Crystal, Space group, System, Functional, Density of states within about 0.4 eV of the Fermi level [states/eV per atom]
TiAu8, #139, "Pt on the Au site (next to 11 Au and 1 Ti), 1 out of 24", TM, 0.678